[HSE06] BiSb3Se3Te3, Se_Sb× defect (next to 1 Se and 5 Te) in a sheet, cell size N_atoms = 20 (remark: doubtful: a missing or small moment may come from starting with too little spin, or none): theoretical widest gap near the Fermi level = 0.426 eV, theoretical gap between filled and empty levels = 0.000 eV, net spin moment of the cell = 0.000 μB, largest spin moment on one atom = 0.000 μB